Task: estimate the r²SCAN on HSE06 geometries result for P on Si's site next to a vacancy of C in 3C-SiC (F-43m) (3C polytype, charge 0, spin 1/2, about Cs symmetry, nucleus: Si with 4 C at 1.88 to 1.89 Å, 3.05 Å from the atom with the most spin, mean of 2 alike) (remark: the isotropic part lacks core polarization).
Answer: ²⁹Si Fermi contact term -16.4 MHz and anisotropic ²⁹Si hyperfine constant b (A∥ = a + 2b) -1.37 MHz